DFT results

compound  symmetry  theory  average distance between Ta and its 14 nearest neighbours [Å]
Cu2 Ta1 Ti3 V2  Pmm2  DFT-r2SCAN  2.840